Calculated properties

We ran r2SCAN meta-GGA on hexagonal CaSc₃ (P6̄m2) and found that its crystal density is 2.579 g/cm3, its average nearest-neighbour interatomic distance is 3.250 Å, its a-axis length is 3.410 Å, its lattice parameter c is 11.19 Å and its mean Sc-site bond distance (CN = 12) is 3.379 Å.

We ran DFT-LDA on cubic Sc₃GaN (Pm3̄m) and found that its electronic DOS in a window of about ±0.2 eV centered on the Fermi energy is 0.407 states/eV per atom, its Voigt–Reuss–Hill shear modulus is 98.45 GPa, its Young's modulus (Voigt–Reuss–Hill average) is 235.4 GPa, its elastic stiffness constant C11 is 279.9 GPa, its elastic stiffness constant C12 is 53.30 GPa and its elastic stiffness constant C44 is 89.64 GPa.

We ran r2SCAN meta-GGA on Ir2RhPt (Pmm2) and found that its a-axis length is 2.728 Å, its b-axis length is 3.845 Å, its lattice parameter c is 5.464 Å, its crystal density is 19.77 g/cm3 and its average nearest-neighbour interatomic distance is 2.682 Å.

When TiNbAl4 (Amm2) is calculated with r2SCAN+SOC, the volume per atom is 15.9 Å3/atom.